r2SCAN predicts that tetragonal SiGe₅ in P4̄m2 has a lowest ω_opt(Γ) (< 0 if imaginary) of 60.84 cm⁻¹, a mean phonon thermal conductivity κph at a temperature of 300 K of 41.93 W/mK, a basal-plane (⊥ c) lattice thermal conductivity at room temperature of 48.68 W/mK, a κL,c(300 K) of 28.42 W/mK and an average κL at room temperature (isotopically pure) of 47.20 W/mK. PBEsol predicts that rhombohedral Ba₃Lu₄O₉ in R3 (+1.2% equibiaxial strain in (101̄0)) has a lowest ω_opt(Γ) (< 0 if imaginary) of 33.60 cm⁻¹, an average ε∞ of 4.378 and a mean long-wavelength refractive index of 2.092. PBEsol predicts that tetragonal LaScCu₂ in P4/mmm has a lowest ω_opt(Γ) (< 0 if imaginary) of 75.49 cm⁻¹. MACE-MPA-0 (machine-learned potential) predicts that TaRhRu2 in I-4m2 has a lowest ω_opt(Γ) (< 0 if imaginary) of 95.48 cm⁻¹.